| Compound | Space group | System | Theory | Calculated bandgap [eV] |
|---|---|---|---|---|
| Co5 Mo1 (10$\bar{1}$0) surface | P$\bar{6}$2m, hexagonal | 3.8 Å thick film | r²SCAN+rVV10 | 0.00 |
| Ca2 O12 Se2 Si1 Ti1 | C2, monoclinic | - | DFT-PBEsol | 2.26 |